Computed values

Compound & Symmetry & Method & Result \\
\hline
Ca3Ni8Pd & R-3m, no. 166 & r2SCAN + spin-orbit coupling & orbital moments (spins along c, Pd) 0.004 μB; orbital moments (spins along a, Pd) 0.003 μB \\
Zr2Si & Pnma, no. 62 & r²SCAN & mean Bader basin volume (Zr) 17.2 Å³; mean Bader basin volume (Si) 25.2 Å³ \\
RaYCuFeO5 & P4mm, no. 99 & r2SCAN+U & electrons per atom (filled shells, Y 4d) 1.2; band centre from the valence band top (filled shells, Y 4d) -3.25 eV; electrons per atom (filled shells, Cu 3d) 9.2; band centre from the valence band top (filled shells, Cu 3d) -3.77 eV; electrons per atom (filled shells, Fe 3d) 5.7; band centre from the valence band top (filled shells, Fe 3d) -5.40 eV \\
Cu2AuAl & Pmmn & r²SCAN & field gradient Vzz (Cu) -0.86 ×10²¹ V/m²; field gradient's asymmetry (Cu) 0.00; quadrupole coupling size (Cu) 4.60 MHz; highest NQR line (Cu) 2.30 MHz; field gradient Vzz (Al) -0.60 ×10²¹ V/m²; field gradient's asymmetry (Al) 0.90 \\
NaPdO(AsO4) & C2/c & r²SCAN & formation energy -1.15 eV per atom \\
Th3Co3Sb4 & I-43d, no. 220 & r2SCAN + spin-orbit coupling & spin magnetisation 0.16 T \\
Y2CoNiZn & Imm2, no. 44 & r²SCAN & electrons per atom (filled shells, Y 4d) 2.3; band centre from the Fermi level (filled shells, Y 4d) -2.05 eV; electrons per atom (filled shells, Co 3d) 7.9; band centre from the Fermi level (filled shells, Co 3d) -1.81 eV; electrons per atom (filled shells, Ni 3d) 8.9; band centre from the Fermi level (filled shells, Ni 3d) -2.07 eV \\
AgMo3O4(PO4)3 & P-1, no. 2 & r2SCAN+U & energy above hull 12 meV/atom; density 4.06 g/cm³ \\
V3Co2Pt3 & Pmmm, no. 47 & r²SCAN & largest spin moment within a sphere 1.52 μB \\
LaMoO4Cl & C2/m, no. 12 & r2SCAN shifted to the HSE06 gap & refractive index at 589 nm (along b) 1.87; refractive index at 589 nm (perpendicular to the ab plane) 1.99; refractive index at 589 nm (along a) 2.00 \\
Ta3Au & P4/mmm, no. 123 & r²SCAN & mean Bader basin volume (Ta) 16.4 Å³; mean Bader basin volume (Au) 21.6 Å³ \\
Mn2PtSb6 & P-31m, no. 162 & r²SCAN & mean Bader basin volume (Mn) 13.5 Å³; mean Bader basin volume (Pt) 24.8 Å³; mean Bader basin volume (Sb) 27.6 Å³ \\
Ca3Ni2Si4O14 & C2/c & r2SCAN+U & elastic constant (C11) 159 GPa; elastic constant (C12) 66.5 GPa; elastic constant (C13) 68.1 GPa; elastic constant (C22) 191 GPa; elastic constant (C23) 73.2 GPa; elastic constant (C33) 204 GPa \\
Li2RaP2 & I4/mmm, no. 139 & r²SCAN & formation energy -0.91 eV per atom \\
Ti3Ni4Bi2Sb2 & I-42m, no. 121 & r²SCAN & bulk modulus 117 GPa \\
SrYb2(PO4)2·2H2O & C2/m & r²SCAN & interband ε2 (3 eV) 0.58; interband ε2 (5 eV) 0.27 \\